First-principles data

With NEVPT2, we obtain for HgCdO2 (mercury cadmium oxide) (R-3m) a position of the ³T_2(³F) band of Ni²⁺ of 0.97 eV, a Ni²⁺ ³A_2 → ³T_1(F) transition energy of 1.64 eV and a Ni²⁺ ³T_1(P) band position of 3.27 eV.

Calculations on the (01-12) surface of Cr2O3 (R-3c) with r²SCAN yield an adsorption energy of intact H2 (r²SCAN) of -0.28 eV.